Calculated properties

[r2SCAN] D019 MoCo3, tungsten substitutional on molybdenum, 25% W doping: density of states within about 0.4 eV of the Fermi level = 0.684 states/eV per atom, spin polarisation near the Fermi level = 0.73 %, net spin moment of the cell = 7.528 μB, largest spin moment on one atom = 0.833 μB
[r2SCAN] MgV4AlC2 in P-6m2, neutral Al-on-V antisite (site 1 of 2), 32-atom cell: density of states within about 0.4 eV of the Fermi level = 0.588 states/eV per atom
[PBEsol] Mn3Ge in P6_3/mmc, beryllium substitutional on germanium, 25% Be doping (remark: doubtful: the cells may be in different spin or electronic states, so their differences needn't come from the stated change): density of states within about 0.4 eV of the Fermi level = 1.230 states/eV per atom, spin polarisation near the Fermi level = 15.30 %, net spin moment of the cell = 8.301 μB, largest spin moment on one atom = 1.524 μB
[r2SCAN+SOC] Rh5PtAl6 in C2/m, Cd substituting for Al (next to 6 Al, 2 Pt and 6 Rh), 1 in 18: density of states within about 0.4 eV of the Fermi level = 0.319 states/eV per atom